Computed values

Calculations on Zn3BeTe4 (P-43m) with HSEsol yield a total magnetic moment per atom of 0.00 μB per atom.